Calculated properties

We ran rev-vdW-DF2 on CHCHCCHC(a) → CHCHCCH(a) + C(a) on the rhodium (100) surface and found that its C–C distance at the transition state (breaking bond) is 1.64 Å, its absolute value of the transition-state imaginary frequency, frozen slab is 136 cm-1, its net Bader charge on the adsorbate in the activated complex is -0.93 e and its change in forward activation energy on including zero-point energy is -0.12 eV.